Simulation summary

According to harmonic transition-state theory on r2SCAN+rVV10//rev-vdW-DF2, the reaction AlH3(N(CH3)3)* → AlH3* + N(CH3)3* on Rh(111) precovered with 1.3 hfac per nm² (1.57 nm² cell, hfac: hexafluoroacetylacetonate) (remark: the same calculation in rev-vdW-DF2 missed its lab check on clean surfaces' barriers; it may split as it lands; only an estimate, as no saddle converged; the slab's lower magnetic state isn't used; may be too fast, as any rise to the separated fragments isn't counted) has a log10 of the forward rate constant in s⁻¹ (200 °C) of -14.8, a log10 of the forward rate constant in s⁻¹ (300 °C) of -9.7 and a log10 of the forward rate constant in s⁻¹ (400 °C) of -6.1.
At the harmonic transition-state theory on r2SCAN+rVV10//rev-vdW-DF2 level, the reaction Ru(CH2CHCHCH2)(PhEt)* → Ru(PhEt)* + CH2CHCHCH2* on Ru(10-11) (PhEt: ethylbenzene) (remark: the same calculation in rev-vdW-DF2 missed its lab check on barriers; an adsorbate's ring lies on the surface, and has nearly left its metal) shows a log10 of the forward rate constant in s⁻¹ (200 °C) of 11.4, a log10 of the forward rate constant in s⁻¹ (300 °C) of 11.7 and a log10 of the forward rate constant in s⁻¹ (400 °C) of 11.9.
At the harmonic transition-state theory on optB88-vdW//rev-vdW-DF2 level, the reaction Al(dmap)Cl* → AlCl* + dmap* on Al-terminated NiAl(100) (dmap: 1-dimethylamino-2-propoxide) (remark: the same calculation in rev-vdW-DF2 missed its lab check on barriers; DFT didn't follow the whole path) shows a log10 of the forward rate constant in s⁻¹ (200 °C) of 6.0, a log10 of the forward rate constant in s⁻¹ (300 °C) of 7.2, a log10 of the forward rate constant in s⁻¹ (400 °C) of 8.1 and a log10 of the backward rate constant in s⁻¹ (300 °C, per site at unit coverages) of 5.0.
At the harmonic transition-state theory on RPBE//rev-vdW-DF2 level, the reaction Ir(C2H4)2(acac)* → Ir(C2H4)(acac)* + C2H4* on Ir(111) precovered with 5.6 CO per nm² (1.61 nm² cell, acac: acetylacetonate) (remark: may be too fast, as any rise to the separated fragments isn't counted; the reactant is unbound in this method, so this means little) shows a log10 of the forward rate constant in s⁻¹ (200 °C) of 6.9, a log10 of the forward rate constant in s⁻¹ (300 °C) of 8.0 and a log10 of the forward rate constant in s⁻¹ (400 °C) of 8.8.
At the harmonic transition-state theory on optB88-vdW//rev-vdW-DF2 level, NH3* + O* → NH2* + OH* on RuAl(110) (Al/Ru termination) (remark: the same calculation in rev-vdW-DF2 missed its lab check on barriers; the barrier may be too low, as DFT didn't follow the whole path) shows a log10 of the forward rate constant in s⁻¹ (200 °C, per site at unit coverages) of 1.0, a log10 of the forward rate constant in s⁻¹ (300 °C, per site at unit coverages) of 2.9, a log10 of the forward rate constant in s⁻¹ (400 °C, per site at unit coverages) of 4.2 and a log10 of the backward rate constant in s⁻¹ (300 °C, per site at unit coverages) of 6.8.